First-principles data

Crystal & Space group & System & Theory & Remark & Result \\
\hline
Hf$_2$Ta$_3$ & C2/m & - & DFT (LDA) & - & ΔE$_f$ 0.1 eV per atom \\
(010) monoclinic NaOH surface & P2$_1$/m & 6.7 Å thick film & DFT-PBEsol & - & CBM depth below vacuum 1.4 eV \\
CuCrBr$_4$ & P2/m & 2D sheet, 1-layer & hybrid DFT (HSE06) & - & net magnetization 0.5 μ_B/atom \\
In$_2$TeS & - & 2D sheet & PET-OMat-S (machine-learned potential) & - & ΔE$_f$ -0.4 eV per atom \\
3C-SiC & F-43m & (110) surface, 10.9 Å film, hydrogen-capped & HSE06@PBE & - & CBM depth below vacuum 2.9 eV \\
WO$_2$ & P6$_3$/mmc & - & HSE06@PBE & - & calculated widest band gap in the vicinity of the Fermi level 1.842 eV; calculated HOMO-LUMO energy gap ΔE$_{HL}$ 1.842 eV \\
La4N2S3 & Pnnm & - & PET-OMAD-S (machine-learned potential) & doubtful: it relaxed to a cell whose proportions differ from the given one's by over 8% & ΔE$_f$ -1.8 eV per atom \\
Hf$_2$SnSiO$_8$ & Pmm2 & - & DFT-PBE & - & mean nearest-neighbour (NN) distance of tin for a coordination number of 4 1.938 Å \\